First-principles data

crystal	system	theory	remark	result
F in place of one Mo atom 4.6 Å below the Si-terminated hexagonal MoSi2(10-11) surface	F relaxes off the site	rev-vdW-DF2	-	vertical position of F above the clean surface's outermost atoms -3.82 Å; F off-centering distance 1.05 Å; shortest F–Si distance 1.77 Å; F Bader charge -0.93 e; maximum relaxation distance of any host atom 0.43 Å
F in place of one Al atom 4.0 Å below the Al-terminated Al3Ti(110) surface	-	rev-vdW-DF2	-	vertical position of F above the clean surface's outermost atoms -3.62 Å; F off-centering distance 0.54 Å; shortest F–Ti distance 2.09 Å; F Bader charge -0.84 e; maximum relaxation distance of any host atom 0.32 Å
single fluorine atom substituted into the rhodium lattice 2.2 Å beneath the (111) face	-	rev-vdW-DF2	-	vertical position of F above the clean surface's outermost atoms -2.72 Å; F off-centering distance 0.56 Å; shortest F–Rh distance 2.30 Å; F Bader charge -0.66 e; maximum relaxation distance of any host atom 0.10 Å
F in place of one Al atom 2.1 Å below the Al/Co-terminated CoAl(110) surface	F relaxes off the site	rev-vdW-DF2	magnetic, but relaxed without spin	vertical position of F above the clean surface's outermost atoms -1.28 Å; F off-centering distance 1.14 Å; shortest F–Co distance 2.03 Å; shortest F–Al distance 2.04 Å; F Bader charge -0.82 e; maximum relaxation distance of any host atom 0.29 Å
TS geometry for migration of atomic fluorine into the CoSi2(111) surface terminated by Si	the most weakly bound atom of an adsorbed layer of 4.0 F atoms/nm² (2 per cell), with the others left on the surface, between its most stable site up to 2.58 Å deep and that 2.58 to 5.16 Å deep	rev-vdW-DF2	a whole plane shifted sideways, so it may depend on the slab's size; the saddle leads to a state with a displaced host atom	vertical position of F above the clean surface's outermost atoms -2.87 Å; shortest F–Si distance 1.72 Å; shortest F–Co distance 1.96 Å; distance from F to its nearest F neighbor in the adlayer 5.65 Å; F Bader charge -0.91 e
atomic F on the W(110) surface	the most weakly bound atom of an adsorbed layer of 5.3 F atoms/nm² (3 per cell), with the others left on the surface, most stable site	rev-vdW-DF2	-	vertical position of F above the clean surface's outermost atoms 1.65 Å; shortest F–W distance 2.11 Å; distance from F to its nearest F neighbor in the adlayer 2.98 Å; F Bader charge -0.70 e
atomic F adsorbate on the Pt(111) slab	the most weakly bound atom of an adsorbed layer of 10.6 F atoms/nm² (5 per cell), with the others left on the surface, most stable site	rev-vdW-DF2	-	vertical position of F above the clean surface's outermost atoms 1.49 Å; shortest F–Pt distance 2.26 Å; distance from F to its nearest F neighbor in the adlayer 2.95 Å; F Bader charge -0.49 e
Si-terminated TaSi2(10-12) with subsurface interstitial F	1.0 F atoms/nm², most stable site up to 2.15 Å deep	rev-vdW-DF2	a host atom moved far off its site	vertical position of F above the clean surface's outermost atoms -2.05 Å; shortest F–Si distance 1.85 Å; shortest F–Ta distance 2.23 Å; F Bader charge -0.91 e